Calculated properties

Q: What does B2GP-PLYP-D3(BJ)//ωB97X-D3(BJ) give for the gas-phase dissociative electron attachment e⁻ + MoF5(SH) → MoF4(SH) + F⁻ (remark: not checked against measurements)?
A: The reaction threshold energy from thermochemistry at 0 K is -0.22 eV.

Task: estimate the TASK on r²SCAN geometries result for β-Ga$_2$O$_3$ (C2/m) with 8.33% Lu occupancy of the Ga sublattice (N_Lu = 3.2×10²¹ cm⁻³) (periodic neutral impurity centers, 6 O in the first coordination shell, pristine r2SCAN lattice vectors, non-SOC calculation) (remark: not checked against measurements).
Answer: theoretical energy gap of the pure host crystal 4.060 eV and theoretical eigenvalue gap between occupied and empty bands of the doped system on the k-mesh used 4.364 eV

Task: estimate the harmonic transition-state theory on r²SCAN+rVV10//rev-vdW-DF2 result for the reaction Ru(CH2CHCH2)2(cod)* + O* → Ru(cyclo[CCH2CH2CHCHCH2CH2CH])(CH2CHCH2)2* + OH* on Ru(0001) (cod: 1,5-cyclooctadiene) (remark: the same calculation in rev-vdW-DF2 missed its lab check on barriers).
Answer: common logarithm of the rate constant of the forward reaction in s⁻¹ per site, at 200 °C and unit coverages -1.0, common logarithm of the rate constant of the forward reaction in s⁻¹ per site, at 300 °C and unit coverages 1.5, common logarithm of the rate constant of the forward reaction in s⁻¹ per site, at 400 °C and unit coverages 3.2 and log10(k$_{rev}$/s⁻¹) at 300 °C, per site at unit coverages -17.6

Q: What does PBEsol on HSE06 geometries give for a Si dangling bond (backed by three C) with added F (charge 0; 0.2 Å into the 4H-SiC from the interface; nearest its centre are F at 0.8 Å, Si at 0.8 Å and C at 2.2 Å) in a stack of SiO$_2$ on (11-20) 4H-SiC (remark: atoms' shifts narrowly missed their lab check; one small model of the interface)?
A: The initial-state C 1s binding energy shift due to the defect, for a single atom 3.0 Å from the defect centre is 0.00 eV, the defect-induced O 1s core-level binding energy shift (initial-state approximation, single atom at 3.1 Å from the defect centre, lower-valued of 2 groups there) is -0.11 eV, the defect-induced initial-state O 1s binding-energy shift for one atom 3.1 Å from the defect center (higher-valued of 2 site types at that distance) is -0.05 eV, the average initial-state Si 2p BE shift due to the defect for 2 atoms 3.2 Å from its center is 0.03 eV, the initial-state C 1s binding energy shift due to the defect, for a single atom 3.2 Å from the defect centre is -0.03 eV and the initial-state O 1s binding energy shift due to the defect, for a single atom 3.5 Å from the defect centre is -0.01 eV.

Task: estimate the r²SCAN + a Boltzmann size-effect model result for LuOs2 (P63/mmc) ((10-11) top surface, current along [-12-10], single crystal with fully diffuse surfaces) (remark: not checked against measurements; its bulk resistivity comes from a calculation that missed its lab check; the mean free path is too short for Boltzmann transport to be reliable).
Answer: electrical resistivity as a 5 nm thin film at 295 K 133 μΩ cm, electrical resistivity as a 10 nm thin film at 295 K 124 μΩ cm and electrical resistivity as a 20 nm thin film at 295 K 120 μΩ cm

Task: estimate the r²SCAN-D4//PBE0-D3(BJ) result for the gas-phase reaction TaF4I → TaF3I + F.
Answer: ΔH$_{diss}$(298 K) of the bond 574.2 kJ/mol

Task: estimate the r²SCAN+rVV10 result for the 10-cation-layer unsupported (001) slab of anatase TiO$_2$ (space group I41/amd) (bare surfaces) (remark: not checked against measurements; the k-mesh can miss a band edge).
Answer: electron affinity from the bulk CBM, averaged over both surfaces 4.67 eV

Task: estimate the ωB97M-V//ωB97X-D3(BJ) result for gaseous Ru(CO)2(CNMe) (name: dicarbonyl(methyl isocyanide)ruthenium).
Answer: root-mean-square radius of the excess electron's orbital at the optimized anion geometry 2.0 Å

Q: What does PBE0-D3(BJ)//ωB97X-D3(BJ) give for the gas-phase adduct of AlF$_3$ with HCl preceding protonolysis to AlClF$_2$ and HF (singlet state) (remark: not checked against measurements)?
A: The enthalpy change from the free reactants at 298 K is -49.2 kJ/mol.

Q: What does transition-state theory on r²SCAN+rVV10 give for the reaction Mo(NtBu)2(NMe2)2 → Mo(NtBu)(NMe2)2* + NtBu* (Mo(NtBu)2(NMe2)2 = bis(tert-butylimido)bis(dimethylamido)molybdenum) at a full inhibitor layer of bis(dimethylamino)dimethylsilane (bound by SiMe2(NMe2)2 → SiC6H17N2* + ½ H2; 2.0 per nm²), less one molecule per cell, on bare (110) face of molybdenum (lateral cell area 1.54 nm², under 10 Pa of gas) (remark: not checked against measurements; an unconfirmed saddle; the inhibitors move aside, over an unknown barrier; the product can fall back, so it assumes a further step that takes 1 s; with estimated vibrations)?
A: The log10(r$_{net}$ / s⁻¹) per site at 150 °C, competing reactions neglected is 4.1, the log10(r$_{net}$ / s⁻¹) per site at 250 °C, competing reactions neglected is 1.7 and the log10(r$_{net}$ / s⁻¹) per site at 350 °C, competing reactions neglected is -1.7.

Q: What does transition-state theory on optB88-vdW//r²SCAN+rVV10 give for methoxo(methyl)bis(methylcyclopentadienyl)hafnium adsorbed on a full inhibitor layer of acetylacetone (enol) (bound by Hacac + OH* → C5H7O2* + H2O; 3.3 per nm²) on amorphous HfO$_2$ with 6.7×10¹⁴ OH/cm² (lateral cell area 1.19 nm², under 10 Pa of gas) (remark: not checked against measurements; one patch of a glass that a learned potential made; with estimated vibrations)?
A: The log10 of the equilibrium fractional coverage by the intact molecule at 250 °C, ignoring reactions is -6.1.

Q: What does RPBE//rev-vdW-DF2 give for the reaction Ru(chd)(CO)3* → Ru(chd)(CO)2* + CO* on Ru/Si-terminated CsCl-type RuSi(110) (chd: 1,3-cyclohexadiene) (remark: DFT didn't follow the whole path; the saddle is mainly another motion than the bond's breaking; the reactant is unbound in this method, so this means little)?
A: The intrinsic activation energy of the surface step, from the adsorbed reactant is 0.54 eV.

Q: What does transition-state theory on rev-vdW-DF2//r²SCAN+rVV10 give for the reaction [C8H20NSi]* + HfCp(NMe2)3 → NMe2* + [C8H20NSi]Hf(C5H5)(NMe2)2* (HfCp(NMe2)3 = (cyclopentadienyl)tris(dimethylamido)hafnium) at a full inhibitor layer of butyl(dimethylamino)dimethylsilane (bound by SiMe2(nBu)(NMe2) → SiC8H20N* + ½ H2; 2.0 per nm²) on bare (110) face of tungsten (lateral cell area 1.48 nm², under 10 Pa of gas) (remark: not checked against measurements; a structure isn't fully relaxed; from a constrained structure, not a true saddle; with estimated vibrations)?
A: The log10 of the surface reaction rate constant relative to the adsorbed state, k in s⁻¹, T = 250 °C is -36.2.

Task: estimate the r²SCAN+rVV10 result for yttrium-doped wurtzite Al$_{0.75}$Sc$_{0.25}$N (8.33% of cation sites) ((0001) film with ε$_{xx}$ = ε$_{yy}$ = +3% in the film plane, one Al$_{32}$Sc$_{12}$Y$_4$N$_{48}$ SQS supercell, all dipoles reversed together via the layered hexagonal structure) (remark: not checked against measurements).
Answer: ferroelectric switching energy barrier 111.1 meV per formula unit and total energy change on polarization reversal with the dopant configuration frozen 12.9 meV per formula unit

Q: What does DD-PBE0 + transition-state theory with r²SCAN prefactors give for interstitial H in amorphous Ga-Zn-O with an Ga/Zn atomic ratio of 2/1 (sample #8, 168 atoms) (remark: a learned potential made the glass; the activation energy is too high, to judge by measurements)?
A: The log10 defect diffusivity (cm²/s), 100 °C, E$_F$ at conduction band minimum, trapping at q = -1 is -31.7, the log10 defect diffusivity (cm²/s), 200 °C, E$_F$ at conduction band minimum, trapping at q = -1 is -25.3, the log10 defect diffusivity (cm²/s), 300 °C, E$_F$ at conduction band minimum, trapping at q = -1 is -21.2 and the log10 defect diffusivity (cm²/s), 400 °C, E$_F$ at conduction band minimum, trapping at q = -1 is -18.3.

When Ni2P (P-62m) is measured, a = 5.864, c = 3.385 Å (hP9).
Q: What does DFT-r2SCAN give for Ni$_2$P (nickel phosphide) (P-62m)?
A: The lattice parameter a is 5.811 Å and the lattice parameter c is 3.351 Å.

Q: What does rev-vdW-DF2//r²SCAN+rVV10 give for the etch reaction SnF4(s) + 2 Hacac(g) → SnF2(acac)2(g) + 2 HF(g) of bulk solid SnF$_4$ (I4/mmm) (remark: only r2SCAN+rVV10 has a lab check's verdict)?
A: The energy of the overall reaction per atom removed is 0.71 eV.

Q: What does r²SCAN+rVV10 give for the reaction Si-O + HCl → Si-Cl + H-O of one molecule with one Si-O bond in organosilicate glass (SiCOH) with two methyl groups to three Si (modelled as Si27C18O45H54) (at one 1.62 Å bond picked as typical, with the attacked Si bonded to 4 O, and the leaving O to 2 Si at an angle of 145° to the bond, at the transition state) (remark: the glass is a bond-switching model)?
A: The Bader charge on the attacked Si atom is 3.20 e, the Bader charge on the leaving O atom is -1.52 e, the Bader charge q of the Cl from the incoming molecule is -0.75 e and the atoms-in-molecules (AIM) net charge of the transferred hydrogen is 0.67 e.

Task: estimate the ωB97M-V//r²SCAN+rVV10 result for SF$_6$ adsorbate on a clean InP(110) substrate (coverage 0.68 per nm², reacted: split into SF3 (unbound), 2 × F (on In) and F (on P), 3 S-F bonds opened) (remark: the same calculation in r2SCAN+rVV10 missed its lab check; other products may be lower).
Answer: energy of reactive adsorption from the gas phase, negative for exothermic adsorption -2.75 eV

Task: estimate the B2GP-PLYP-D3(BJ)//ωB97X-D3(BJ) result for gaseous SnMe2(vinyl) (name: dimethyl(vinyl)tin) (remark: not checked against measurements).
Answer: IE_v 7.08 eV, adiabatic ionization energy 6.23 eV, electron affinity (vertical) 1.03 eV, EA_ad 1.70 eV and first VDE of the corresponding monoanion 2.18 eV

Q: What does DLPNO-CCSD(T)/CBS//B3LYP-D4 plus ωB97M-V/SMD solvation give for Si–Si bond scission by OH⁻ in water for the silicon model cluster Si(OH)$_3$–SiH$_3$ (1 further explicit water, etchant at 1 mol/L, associative path) (remark: this method missed its lab check; with so few waters the separated reactants lie too high, so the etchant seems too reactive)?
A: The relative Gibbs energy of the post-reaction complex (25 °C, separated reactants as zero) is -140.9 kJ/mol.

Q: What does LDA on r²SCAN+rVV10 geometries give for a free-standing (100) film of 6 cation layers cut from monoclinic (P21/c) ZrO2 (with 1 NH3 taken up on each face per 28 Å² cell) (remark: not checked against measurements)?
A: The specific surface energy (mean of both faces, relative to the crystal and free NH3 at 0 K) is 0.8 J m⁻², the energy with respect to the bulk monoclinic (P21/c) phase and isolated NH$_3$ at 0 K is 223.5 meV per cation and the ΔE$_{ads}$ per NH$_3$ vs. the bare slab (exothermic if negative) is -1.801 eV.

Task: estimate the HSE06-D3(BJ)//r²SCAN+rVV10 with a CCSD(T) cluster correction result for the reaction H* + H* → H2(g) (recombinative desorption) at two bonded surface atoms (Si-H and Ge-H) on hydrogen-covered silicon (110) surface (1.25 nm² slab cell) (remark: r2SCAN+rVV10 missed its lab check on barriers; a higher saddle may lie on the way; other bonds change too; the surface rearranged as it relaxed).
Answer: reaction barrier 2.67 eV and ΔE‡_rev (adsorbed products) 0.85 eV

Task: estimate the r²SCAN-D4//ωB97X-D3(BJ) result for the gas-phase ion-pair formation e⁻ + SiMe3Br → SiMe3⁺ + Br⁻ + e⁻ (remark: not checked against measurements).
Answer: reaction threshold energy from thermochemistry at 0 K 7.22 eV